ordered Si1.5Ge0.5C (C2, no. 5), arsenic-on-germanium substitution (As_Ge), 16.7% As doping
functional: PBEsol
unit cell dimension a: 10.41 angstrom
b-axis length: 4.682 angstrom
c lattice constant: 6.830 angstrom
⟨d⟩ from the doped site to its 4 NNs: 2.349 angstrom
relative change in mean atomic volume: -0.321 %